Computed values

When monoclinic potassium titanium oxide (K2Ti3O7) (P2_1/m) is calculated with DFT-r2SCAN, the crystal density is 3.46 g/cm3, the E_hull (compound itself excluded from the hull) is -3 meV per atom and the cohesive energy per atom is 6.01 eV/atom.

When Ga2SeS (R3m) is calculated with DFT-r2SCAN, the ΔEf is -0.72 eV/atom.

When the (001) surface plane of triclinic Lu20Pa3HfZrAl15C32 (P1) is calculated with DFT-r2SCAN (remark: on the LuAl7 side of (001), C next to Lu, H to C), the dissociative chemisorption energy of CH4 with fragments on neighbouring sites at the r²SCAN level is 0.32 eV.

We ran DFT-r2SCAN on Sc5InN5 (P4/mmm) and found that its volume is 12.9 Å3/atom.

We ran DFT-r2SCAN on a dilute Cu solute in Hf2Ti4N5 (C2/m) and found that its solution energy of Cu relative to its pure element is 2.43 eV, its enthalpy of solution of Cu at saturation is 2.52 eV, its V(cell with one Cu solute) − V(pristine cell) is 9.6 Å^3 and its change in heat of solution ΔH_sol on going from the elemental reference to saturation is 0.09 eV.

When triclinic Cs2Li2Ni3Mn2O6(AsO4)2 (P-1) is calculated with r2SCAN+U+rVV10 (remark: the magnetic order is undecided), the total magnetic moment per atom is 0.32 μB per atom.

We ran r2SCAN+rVV10 on Sr2Hf3Zn7 (P3m1) and found that its elongation of the equilibrium crystal shape is 1, its flatness of the equilibrium crystal habit is 3.07, its relative area of the most exposed facet family in the Wulff construction is 62 %, its weighted surface energy γ̄ (Wulff shape) is 0.77 J/m2 and its Wulff shape sphericity Ψ is 0.73.

We ran DFT-r2SCAN on hexagonal scandium zirconium oxide (ScZr5O6) (P-6) and found that its volume is 12.7 Å3/atom.

When Ba3MoO6 (P4/m) (no spin) is calculated with r2SCANh, the theoretical bandgap is 3.31 eV.

We ran r2SCAN+rVV10 on the (01-1) surface plane of triclinic cesium thallium lead bromide (Cs6TlPb5Br18) (P-1) (remark: perhaps lowered by a distortion) and found that its surface energy σ is 0.25 J/m2.

We ran r2SCANh on Ag24TaO4(PO4)7 (I23) and found that its theoretical bandgap is 1.50 eV.

When CuIn5Al4F30 (P-1) is calculated with r2SCAN+rVV10, the volume is 12.0 Å3/atom.

When rhombohedral ScTiNb2C3N (R3m) is calculated with DFT-r2SCAN, the ΔEf is -1.10 eV/atom.

We ran DFT-r2SCAN on tetragonal Ti-Cu-Al compound Ti5CuAl4 (P4/m) (non-spin-polarized) and found that its ΔEf is -0.36 eV/atom.

When the (100) surface plane of orthorhombic gadolinium scandate is calculated with DFT-r2SCAN, the surface energy σ is 1.37 J/m2.

We ran r2SCANh on tetragonal bismuth manganese oxide (Bi2MnO4) (P4_2/mbc) and found that its total magnetic moment per atom is 0.00 μB per atom.